Calculated properties

4H-silicon carbide, complex formed by a vanadium dopant on a Si site and a Be dopant on a Si site, 4H polytype, charge 0, spin 1/2, on the hexagonal site of Si and the quasi-cubic site of Si, about C1 symmetry, nucleus: Si with 4 C at 1.86 to 1.90 Å, 1.86 Å from the atom with the most spin, the 2nd highest in isotropic coupling's size of 3 such / DFT-HSE06 (remark: the isotropic part lacks core polarization) / smallest-magnitude principal value of the ²⁹Si hyperfine tensor: 24.1 MHz / intermediate-magnitude principal value of the ²⁹Si hyperfine tensor: 25.0 MHz / largest-magnitude principal value of the ²⁹Si hyperfine tensor: 26.8 MHz
silicon, Te$_\text{Si}$–Au$_\text{Si}$, charge +1, spin 1, about C3v symmetry, nucleus: Si with 4 Si at 2.34 to 2.36 Å, 3.86 Å from the atom with the most spin, mean of 6 alike / DFT-HSE06 (remark: the ground state is unsure; the isotropic part lacks core polarization) / smallest-magnitude principal value of the ²⁹Si hyperfine tensor: -4.17 MHz / intermediate-magnitude principal value of the ²⁹Si hyperfine tensor: -4.49 MHz / largest-magnitude principal value of the ²⁹Si hyperfine tensor: -10.8 MHz